DFT results

- V_Si near the interface of 4H-SiC with SiO2 on both polar c-plane faces, 4H-SiC(000-1)/SiO2, C face, interface 2, 1.3 Å inside the SiC, site coordination 4 C: DFT-r2SCAN (remark: one site in one model; one charge is only metastable; the defect moves or rebonds away from this site; the same calculation in HSE06 missed its lab check) transition level above valence band of 4H-SiC (-1/-2) 3.14 eV